compound & symmetry & system & theory & remark & result \\
\hline
Ir3Rh & Pm-3m & (111) surface, 17.6 Å film & HSE03 & doubtful & density of states within about 0.2 eV of the Fermi energy 0.930 states/eV per atom \\
HgSn$_{3}$SbAs (001) & P2$_{1}$/m & 8.9-Å-thick slab & r2SCAN+SOC & - & density of states within about 0.2 eV of the Fermi energy 0.485 states/eV per atom \\
Pt3Te2 & R32 & (10-10) surface, 7.8 Å film & PBEsol & - & density of states within about 0.2 eV of the Fermi energy 0.451 states/eV per atom \\
ScPd (001) & Cmcm & 8.9-Å-thick slab & PBEsol & - & density of states within about 0.2 eV of the Fermi energy 0.947 states/eV per atom \\
TiAgAl$_{2}$ (100) & I$\bar{4}$m2 & 3.9-Å-thick slab & WC & - & density of states within about 0.2 eV of the Fermi energy 1.409 states/eV per atom \\
Pt$_{4}$Cu (101) & I4/m & 9.8-Å-thick slab & LDA & - & density of states within about 0.2 eV of the Fermi energy 1.483 states/eV per atom \\
HfPd$_{2}$Cu (110) & P4/mmm & 9.4-Å-thick slab & PBEsol & doubtful & density of states within about 0.2 eV of the Fermi energy 0.401 states/eV per atom \\
CaLaCo$_{4}$P$_{4}$ (101) & P4/mmm & 3.5-Å-thick slab & r2SCAN & - & density of states within about 0.2 eV of the Fermi energy 0.442 states/eV per atom; near-E$_{F}$ spin polarization -61.76 %; largest atomic spin magnetic moment 1.268 μB \\
Pd5Sn & C2/m & - & HSE12 & - & density of states within about 0.2 eV of the Fermi energy 0.320 states/eV per atom \\
BaFeSi$_{3}$ & - & (100) surface slab, ~8 Å thick, indexed on the ordered crystal's axes, outermost Fe replaced by Cu & PBEsol & - & density of states within about 0.2 eV of the Fermi energy 0.496 states/eV per atom \\
RuRhPt$_{2}$Al$_{4}$ & P4mm & - & OFR2 & - & density of states within about 0.2 eV of the Fermi energy 0.273 states/eV per atom \\
Ta$_{4}$Mo$_{3}$ & C2/m & - & SCAN+rVV10 & - & density of states within about 0.2 eV of the Fermi energy 0.671 states/eV per atom \\
BaCu4P2 & C2/m & (110) surface, 11.4 Å film & LDA & - & density of states within about 0.2 eV of the Fermi energy 0.319 states/eV per atom \\
ZrAuZn$_{2}$ & - & (110) surface slab, t ≈ 9 Å, outermost Zn atoms replaced with Ga & r2SCAN & - & density of states within about 0.2 eV of the Fermi energy 0.472 states/eV per atom \\
Sc$_{3}$NiAl$_{5}$ & P$\bar{6}$2m & - & optB86b-vdW & - & density of states within about 0.2 eV of the Fermi energy 0.358 states/eV per atom \\
V$_{4}$MoMn$_{5}$ (101) & P4/mmm & 11.2-Å-thick slab & LDA & - & density of states within about 0.2 eV of the Fermi energy 0.799 states/eV per atom \\
bcc Ta (001) & - & 4.9-Å-thick slab & HSE06 & - & density of states within about 0.2 eV of the Fermi energy 0.688 states/eV per atom \\
VCo2Si3 & R3m & (11-20) surface, 5.6 Å film & HSE06 & - & density of states within about 0.2 eV of the Fermi energy 0.434 states/eV per atom \\
Au$_{4}$Ag$_{3}$Al & P4/mmm & - & HSE06 & - & density of states within about 0.2 eV of the Fermi energy 0.234 states/eV per atom \\
Ag8As & I4/mmm & - & PBEsol & - & density of states within about 0.2 eV of the Fermi energy 0.285 states/eV per atom; VRH shear modulus G 27.50 GPa; aggregate Young's modulus Y (VRH) 76.42 GPa; C11 160.3 GPa; C12 78.48 GPa; C13 107.9 GPa \\
MnSeF & P3m1 & freestanding sheet, 4 ML & rVV10 & - & density of states within about 0.2 eV of the Fermi energy 0.363 states/eV per atom; near-E$_{F}$ spin polarization 99.74 %; largest atomic spin magnetic moment 3.796 μB \\
MoNiCu2 & P4mm & (110) surface, 9.1 Å film & HSE06 & - & density of states within about 0.2 eV of the Fermi energy 0.510 states/eV per atom \\
VPtS$_{4}$ & C2/m & freestanding sheet, 2 ML & v2-sregTM & - & density of states within about 0.2 eV of the Fermi energy 0.233 states/eV per atom; near-E$_{F}$ spin polarization 67.08 %; largest atomic spin magnetic moment 1.071 μB \\
Ag$_{5}$Sn (010) & Cmmm & 6.0-Å-thick slab & PBEsol & - & density of states within about 0.2 eV of the Fermi energy 0.361 states/eV per atom \\